We ran DFT-r2SCAN on HfO2 covered by crystalline HfV, interfacial oxygen 7 nm⁻² (remark: a learned potential made the glass) and found that its Φ_m of the separated electrode is 3.573 eV and its work per unit area to separate the interface without relaxation is 2.554 J/m². When HfSiO4 covered by crystalline TaTiN2, interfacial oxygen 2 nm⁻² is calculated with DFT-r2SCAN (remark: a learned potential made the glass), the Φ_m of the separated electrode is 4.455 eV and the work per unit area to separate the interface without relaxation is 1.994 J/m². When Al2O3 covered by largely disordered AlPt is calculated with DFT-r2SCAN (remark: a learned potential made the glass), the Φ_m of the separated electrode is 4.397 eV and the work per unit area to separate the interface without relaxation is 2.692 J/m². When Al2O3 covered by crystalline MoAlN2, interfacial oxygen 2 nm⁻² is calculated with DFT-r2SCAN (remark: a learned potential made the glass), the Φ_m of the separated electrode is 4.578 eV and the work per unit area to separate the interface without relaxation is 3.586 J/m². When Co3Mo on amorphous ZrO2 is calculated with DFT-r2SCAN (remark: a learned potential made the glass), the Φ_m of the separated electrode is 4.290 eV and the work per unit area to separate the interface without relaxation is 2.280 J/m². We ran DFT-r2SCAN on ZrO2 covered by crystalline Ti3ScN4, interfacial oxygen 7 nm⁻² (remark: a learned potential made the glass) and found that its Φ_m of the separated electrode is 5.373 eV. We ran DFT-r2SCAN on ZrO2 covered by Ru3Mo (remark: a learned potential made the glass) and found that its Φ_m of the separated electrode is 4.357 eV and its work per unit area to separate the interface without relaxation is 2.471 J/m². When ZrO2 covered by largely disordered Zn3Nb, interfacial oxygen 4.5 nm⁻² is calculated with DFT-r2SCAN (remark: a learned potential made the glass), the Φ_m of the separated electrode is 4.997 eV. We ran DFT-r2SCAN on Al2O3 covered by PtTi (remark: a learned potential made the glass) and found that its Φ_m of the separated electrode is 3.648 eV and its work per unit area to separate the interface without relaxation is 2.594 J/m². When ZrO2 covered by crystalline Re3Al, interfacial oxygen 4.5 nm⁻² is calculated with DFT-r2SCAN (remark: a learned potential made the glass), the Φ_m of the separated electrode is 5.082 eV and the work per unit area to separate the interface without relaxation is 2.334 J/m². We ran DFT-r2SCAN on crystalline TiZr on amorphous HfO2 (remark: a learned potential made the glass) and found that its Φ_m of the separated electrode is 3.593 eV and its work per unit area to separate the interface without relaxation is 4.810 J/m². When Al2O3 covered by RuW is calculated with DFT-r2SCAN (remark: a learned potential made the glass), the Φ_m of the separated electrode is 4.340 eV and the work per unit area to separate the interface without relaxation is 2.148 J/m².